BaFe2PSb (I4mm); MACE-MPA-0 (machine-learned potential); ΔE_f -0.50 eV/atom
LiC (Immm), +1.2% isotropic strain within the (001) plane; CHGNet 0.3.0+D3(BJ) (machine-learned potential); strain-induced change in total energy 1.055 meV/atom; mean in-plane stress (negative in compression) 1.232 GPa
BaHf3O6 (P4/mmm); r2SCAN; average DOS within approximately ±0.2 eV of the Fermi level 0.478 states/eV per atom
ordered In0.2Ga0.2Al0.6As (R3m); PET-MAD-S 1.6 (machine-learned potential); volume per atom 24.0 Å³ per atom
tetragonal BaTiO3 (P4mm), +1% biaxial strain in the (100) plane, other dimensions held; WC; strain-induced change in total energy 2.468 meV/atom; mean in-plane stress (negative in compression) 2.939 GPa
ordered Hf0.5Zr0.5 (P-6m2); PBEsol; ΔE_f -0.04 eV/atom
ZnSnCl6 (R-3); PBE (remark: without LO-TO splitting); highest optical phonon frequency at Γ 288 1/cm
PbZn4Se5 (I4/mmm); MACE-MPA-0 (machine-learned potential); volume per atom 21.8 Å³ per atom
Ir3Ni3GeSi2 (P-6); PBE; a 6.008 Å; unit-cell parameter c 3.692 Å; density 12.68 g cm⁻³; mean NN distance 2.350 Å; smallest first-neighbour distance of iridium 2.422 Å; largest Ir–ligand distance in the first coordination shell 2.987 Å
RbLaMn4As4 (C2/m); PBE; a 13.64 Å; cell length b 4.042 Å; unit-cell parameter c 8.102 Å; density 5.771 g cm⁻³; mean NN distance 2.646 Å; lattice angle β of the conventional cell 106.6 deg
Pb2TiSnO6 (I4mm), +0.8% biaxial strain in the (001) plane; r2SCAN; hole effective mass (harmonic mean over directions) 0.677 m_e; strain-induced change in total energy 1.235 meV/atom; mean in-plane stress (negative in compression) 2.151 GPa
YInGa4Al2N8 (Pm), uniaxial [100] strain of +1.2%; PBE; hole effective mass (harmonic mean over directions) 0.856 m_e